Computed values

Within optB88-vdW//r2SCAN+rVV10, HfI4 adsorbed on a full inhibitor layer of trimethoxy(propyl)silane (bound by Si(nPr)(OMe)3 + H* → SiC5H13O2* + CH4O; 2.8 per nm²) on amorphous SiO2 with 4.1 OH/nm² (1.45 nm² surface unit cell) (remark: not checked against measurements; one patch of a glass that a learned potential made; the slab has a lower form) is found to have an adsorption energy for molecular (undissociated) adsorption, negative if favourable of -0.67 eV.